First-principles data

According to HISS, O_i point defect near the interface of a-Al2O3 on a-InGaZnO4 (0.5 Å into the amorphous InGaZnO4 from interface 2, bonded to 1 O + 1 Zn at charge +2, bonded to 1 Al + 2 In + 1 Zn at charge -2, Fermi level at the VBM of amorphous InGaZnO4, against O2 molecules) (remark: one site in one model; not checked against measurements) has a defect formation energy E_f for q = +1 of -1.31 eV and a defect formation energy E_f for q = 0 of 0.87 eV.
At the DFT-HSE06 level, O_i point defect near the interface of a-SiO2 on a-InGaZnO4 (site in a-InGaZnO4 at 3.7 Å from interface no. 1, bound to 1 O in the +2 state and to 2 Ga plus 1 In in the -2 state, Fermi energy at the a-InGaZnO4 valence band edge, vs. O2 molecules) (remark: one site in one model; its depth differs with its charge; not checked against measurements) shows a defect formation energy E_f for q = -1 of 3.52 eV.
At the DFT-r2SCAN level, O_i point defect near the interface of a-HfO2 on a-SiO2 (1.0 Å into the amorphous HfO2 from interface 2, bonded to 2 Hf + 1 O at charge +2, bonded to 2 Hf + 1 Si at charge -2, Fermi level at the VBM of amorphous HfO2, against O2 molecules) (remark: one site in one model; the defect moves or rebonds away from this site; not converged with the cell's size; not checked against measurements) shows a defect formation energy E_f for q = -2 of 3.19 eV.
According to rev-vdW-DF2, SiH2I adsorbed on Si-terminated MnP-type RhSi(011) (axes b < a < c) precovered with 4.4 CH2CHCH2 per nm² (1.58 nm² cell) (remark: this method missed its lab check on clean surfaces; the layer rearranges into a higher form than its reference, and a lower one may exist) has an E_f [SiH4(g)/HI(g)/H2(g) reference] of -1.26 eV and a ΔΔE_ads vs. clean surface (positive = weaker binding) of 1.05 eV.
According to rev-vdW-DF2, H adatom on the Si-terminated (011) facet of IrSi, with lattice parameters b < a < c and 8.9 CH3 per nm² preadsorbed (surface cell area 1.57 nm²) (remark: this method missed its lab check on clean surfaces; the layer has a lower arrangement that the search missed) has a formation energy E_f with respect to gaseous H2 of -0.62 eV and a ΔΔE_ads vs. clean surface (positive = weaker binding) of -0.26 eV.
At the RPBE//rev-vdW-DF2 level, CH3C(C)CH3 on Al-terminated D0₂₃-ZrAl3(110) (remark: the same calculation in rev-vdW-DF2 missed its lab check) shows a formation energy relative to CH4(g) and H2(g) of 4.57 eV.
At the r2SCAN+rVV10//rev-vdW-DF2 level, CH2C* on Al/Rh-terminated RhAl(110) precovered with 4.9 AlCl/nm² (surface cell area 1.01 nm²) (remark: the same calculation in rev-vdW-DF2 missed its lab check on clean surfaces) shows a formation energy relative to CH4(g) and H2(g) of 3.07 eV and a ΔΔE_ads vs. clean surface (positive = weaker binding) of 0.15 eV.
According to optB88-vdW//rev-vdW-DF2, atomic C adsorbed on Ru/Si-terminated CsCl-type RuSi(110) precovered with 6.2 CO per nm² (surface cell area 0.97 nm²) (remark: the same calculation in rev-vdW-DF2 missed its lab check on clean surfaces) has a formation energy relative to CH4(g) and H2(g) of 2.24 eV and a ΔΔE_ads vs. clean surface (positive = weaker binding) of 0.06 eV.
According to DFT-HSE06, a Si vacancy near the interface of HfO2/SiO2 on Si(110) (2.8 Å into the Si from interface 1, the upper (110) face of Si against SiO2, at a site bonded to 4 Si, Fermi level at the VBM of Si, against Si) (remark: one site in one model; not checked against measurements) has a defect formation energy E_f for q = 0 of 2.35 eV, a defect formation energy E_f for q = -1 of 3.78 eV and a defect formation energy E_f for q = -2 of 4.95 eV.
According to optB88-vdW//rev-vdW-DF2, NH2(ads) on CO-precovered Ir(111) with a CO areal density of 7.8 × 10^14 cm⁻² (surface cell area 1.03 nm²) (remark: the same calculation in rev-vdW-DF2 missed its lab check on clean surfaces; the layer rearranges into a higher form than its reference, and a lower one may exist) has a formation energy relative to NH3(g) and H2(g) of -0.13 eV and a ΔΔE_ads vs. clean surface (positive = weaker binding) of 0.34 eV.
At the optB88-vdW//rev-vdW-DF2 level, CH3CHOH(ads) on (CH3)3CN-precovered Mo(110) with a (CH3)3CN areal density of 2.9 × 10^14 cm⁻² (surface cell area 1.75 nm²) (remark: the same calculation in rev-vdW-DF2 missed its lab check on clean surfaces) shows an E_f [CH4(g)/H2O(g)/H2(g) reference] of 1.30 eV.
At the DFT-r2SCAN level, interstitial oxygen close to the interface between Al2O3 and Al0.25Ga0.75N(0001) (5.4 Å into the Al0.25Ga0.75N from interface 2, the N face, (000-1), of Al0.25Ga0.75N against Al2O3, bonded to 2 Al + 2 Ga at charge +2, bonded to 2 Al + 1 N at charge 0, Fermi level at the VBM of Al0.25Ga0.75N, against O2 molecules) (remark: one site in one model; includes a wider rearrangement of the stack; the defect moves or rebonds away from this site; not checked against measurements) shows a defect formation energy E_f for q = +2 of -0.82 eV and a defect formation energy E_f for q = +1 of 0.15 eV.
According to optB88-vdW//rev-vdW-DF2, C adatom on Al/Co-terminated CoAl(110) pre-dosed with Al at 14.3 nm⁻² (surface cell area 0.91 nm²) (remark: the same calculation in rev-vdW-DF2 missed its lab check on clean surfaces; the surface itself rearranges) has a formation energy relative to CH4(g) and H2(g) of 1.33 eV and a ΔΔE_ads vs. clean surface (positive = weaker binding) of -0.19 eV.
At the rev-vdW-DF2 level, Ni(tmeda)(C2H5)Cl adsorbed on Al-terminated Ni2Al3(10-11) (tmeda: tetramethylethylenediamine) (remark: this method missed its lab check; a bond is so stretched that an adsorbate may be little more than its pieces; a pose with a barely broken bond is lower; some starts fell apart, so it may be short-lived) shows a ΔE_form, energy zero set by solid Ni and CH4, NH3, HCl and H2 gases of 3.83 eV.
According to DFT-r2SCAN, interstitial H near the Si3N4/Si(111) interface (d = 4.1 Å into Si, interface 2, q = +1: bonded to 2 Si, q = -1: bonded to 1 Si, EF at VBM of Si, referenced to H2 molecules) (remark: one site in one model; its depth differs with its charge; not checked against measurements) has a defect formation energy E_f for q = -1 of 2.20 eV.
At the DFT-HSE06 level, a Si vacancy near the SiO2/Si0.75Ge0.25(110) interface (Si0.75Ge0.25 strained to Si) (8.7 Å from interface 1 toward the Si0.75Ge0.25 interior, site neighbours 3 Ge + 1 Si, Fermi level at the valence-band edge of Si0.75Ge0.25, relative to elemental Si) (remark: one site in one model; not converged with the cell's size; not checked against measurements) shows a defect formation energy E_f for q = +1 of 3.49 eV.
At the RPBE//rev-vdW-DF2 level, CH2CH2I adsorbed on F-precovered Ru(0001) with 11.8 F atoms per nm² (surface cell area 1.02 nm²) (remark: the same calculation in rev-vdW-DF2 missed its lab check on clean surfaces) shows an E_f [CH4(g)/HI(g)/H2(g) reference] of 3.69 eV.
According to r2SCAN+rVV10//rev-vdW-DF2, RuCl(CO)3(ads) on RuAl(110) with Al/Ru termination (remark: the same calculation in rev-vdW-DF2 missed its lab check; the slab's lower magnetic state isn't used) has a ΔE_form, energy zero set by solid Ru and CH4, H2O, HCl and H2 gases of 1.91 eV.
According to HSE06+D3(BJ), an O vacancy in the near-interface region of amorphous HfO2 on a single MoS2 layer (molecular O2 reference state, Fermi level at Ev of the MoS2 monolayer, site bonded to 3 Hf lying 6.1 Å into amorphous HfO2 from interface 2) (remark: one site in one model; not checked against measurements) has a defect formation energy E_f for q = +1 of 3.35 eV and a defect formation energy E_f for q = 0 of 6.42 eV.
According to HISS, O vacancy close to the Si(001)/Al2O3 interface (0.5 Å into the amorphous Al2O3 from interface 2, the lower (001) face of Si against Al2O3, at a site bonded to 1 Al + 1 Si, Fermi level at the VBM of Si, against O2 molecules) (remark: one site in one model; includes a wider rearrangement of the stack; not checked against measurements) has a defect formation energy E_f for q = +1 of 5.94 eV.
At the DFT-HSE06 level, interstitial H near the interface of amorphous Al2O3 on β-Ga2O3(-201) (4.7 Å into the amorphous Al2O3 from interface 1, bonded to 1 O at charge +1, bonded to 2 Al at charge -1, Fermi level at the VBM of β-Ga2O3, against H2 molecules) (remark: one site in one model; not checked against measurements) shows a defect formation energy E_f for q = 0 of 2.79 eV and a defect formation energy E_f for q = -1 of 6.19 eV.
At the rev-vdW-DF2 level, NiCl(ads) on (Ni,Si)-terminated NiSi(111) with preadsorbed Ni (7.8 nm⁻²) (surface cell area 1.16 nm²) (remark: this method missed its lab check on clean surfaces) shows a reaction energy of formation from solid nickel, gaseous HCl and gaseous H2 of -1.61 eV and a ΔΔE_ads vs. clean surface (positive = weaker binding) of 0.30 eV.
According to DFT-HSE06, vacant O site in amorphous In–Si oxide (In:Si = 5:1) (average over 8 sites with 2 In + 1 Si around the O site, EF at the CBM, relative to ½O2) (remark: a learned potential made the glass; not checked against measurements) has an E^f (q = +2) of 2.74 eV.
At the HSE06 (relaxed in HSE06) level, Cl on O's site in amorphous In-Ga-Zn oxide (In:Ga:Zn = 3:2:1) (at an O site originally bonded to Ga at 1.89 Å, Zn at 1.94 Å, In at 2.18 Å, In at 2.49 Å, Fermi level at the conduction band minimum, against ½Cl2 and ½O2) (remark: a learned potential made the glass; not checked against measurements; one site in one model; includes a lasting rearrangement of the glass) shows an E^f (q = +1) of 2.00 eV.
At the DD-PBE0 level, O_i defect in amorphous In-Ga-Zn oxide, cation ratio In:Ga:Zn = 4:2:3 (at a site where it rests at charge 0 as a peroxide ion, with O bonded to In at 2.12 Å, In at 2.20 Å, In at 2.55 Å, and O bonded to Zn at 1.94 Å, In at 2.18 Å, Ga at 2.23 Å, Fermi level at the conduction band minimum, against ½O2) (remark: a learned potential made the glass; not checked against measurements, and a related check on crystals missed; a single hole may be bound too weakly; one site in one model; includes a lasting rearrangement of the glass) shows an E^f (q = -1) of 0.01 eV.
According to DFT-r2SCAN, H_i defect in amorphous In-Ga-Mg oxide, cation ratio In:Ga:Mg = 1:1:1 (site-averaged, EF at the CBM, relative to ½H2) (remark: a learned potential made the glass; not checked against measurements) has an E^f (q = +1) of -0.42 eV and a defect formation energy for q = -1, with only the hydride counted at q = -1 of 0.95 eV.
According to RPBE//rev-vdW-DF2, OOH adsorbed on O-precovered Rh(111) with 11.9 O atoms per nm² (surface cell area 1.01 nm²) (remark: the same calculation in rev-vdW-DF2 missed its lab check on clean surfaces; the layer rearranges into a higher form than its reference, and a lower one may exist; an adsorbed state may be short-lived) has a formation energy relative to H2O(g) and H2(g) of 4.60 eV.
At the DFT-HSE06 level, an O vacancy near the interface of nitrided SiO2 on 4H-SiC(11-20) (2.6 Å into the amorphous SiO2 from interface 1, at a site bonded to 2 Si, Fermi level at the VBM of 4H-SiC, against O2 molecules) (remark: one site in one model; not checked against measurements) shows a defect formation energy E_f for q = 0 of 5.25 eV.
At the optB88-vdW//rev-vdW-DF2 level, CH/Mo3Si(110) (Si-terminated, Si precoverage 17.7 nm⁻²) (surface cell area 1.35 nm²) (remark: the same calculation in rev-vdW-DF2 missed its lab check on clean surfaces; the surface itself rearranges; an adsorbed state may be short-lived; the search may have missed a lower arrangement of the layer) shows a formation energy relative to CH4(g) and H2(g) of 0.93 eV and a ΔΔE_ads vs. clean surface (positive = weaker binding) of -0.38 eV.
At the HISS level, interstitial Cu near the interface of amorphous Al2O3 on amorphous InGaZn4O7 (1.8 Å into the amorphous Al2O3 from interface 1, bonded to 4 O at charge +3, bonded to 4 O at charge +1, Fermi level at the VBM of amorphous InGaZn4O7, against fcc Cu) (remark: one site in one model; not converged with the cell's size; a hybrid's energy for a metal is a doubtful reference; not checked against measurements) shows a defect formation energy E_f for q = +3 of -5.14 eV and a defect formation energy E_f for q = +2 of -4.64 eV.
At the rev-vdW-DF2 level, MeCp adsorbed on Si-terminated HfSi(210) (axes b < c < a) (remark: this method missed its lab check) shows a formation energy relative to CH4(g) and H2(g) of 4.84 eV.
According to HISS, interstitial hydrogen close to the interface between HfO2 and GaAs(110) (5.4 Å into the amorphous HfO2 from interface 1, the upper (110) face of GaAs against HfO2, bonded to 1 O at charge +1, bonded to 2 Hf at charge -1, Fermi level at the VBM of GaAs, against H2 molecules) (remark: one site in one model; not checked against measurements) has a defect formation energy E_f for q = +1 of 0.34 eV and a defect formation energy E_f for q = -1 of 0.85 eV.